Calculated properties

## Sc2O (space group Pn-3m)
a learned potential, on a structure that the potential relaxed and DFT didn't results
MLIP-relaxed volume (no DFT relaxation): 18.45 Å3/atom
MLIP formation energy (MLIP-relaxed structure, no DFT relaxation): -1.975 eV per atom
MLIP energy above competing phases (MLIP-relaxed structure, no DFT relaxation): 231 meV per atom

## Mg4NiGe (space group Cmce)
a learned potential, on a structure that the potential relaxed and DFT didn't results
MLIP-relaxed volume (no DFT relaxation): 18.81 Å3/atom
MLIP formation energy (MLIP-relaxed structure, no DFT relaxation): -0.193 eV per atom
MLIP energy above competing phases (MLIP-relaxed structure, no DFT relaxation): 48 meV per atom

## triclinic Ba6Ga2ON5H2F (space group P1, No. 1)
a learned potential, on a structure that the potential relaxed and DFT didn't results
MLIP-relaxed volume (no DFT relaxation): 18.54 Å3/atom
MLIP formation energy (MLIP-relaxed structure, no DFT relaxation): -1.189 eV per atom
MLIP energy above competing phases (MLIP-relaxed structure, no DFT relaxation): 64 meV per atom

## orthorhombic YInTe3 (space group Cmc21, No. 36)
a learned potential, on a structure that the potential relaxed and DFT didn't results
MLIP-relaxed volume (no DFT relaxation): 35.44 Å3/atom
MLIP formation energy (MLIP-relaxed structure, no DFT relaxation): -0.917 eV per atom
MLIP energy above competing phases (MLIP-relaxed structure, no DFT relaxation): 124 meV per atom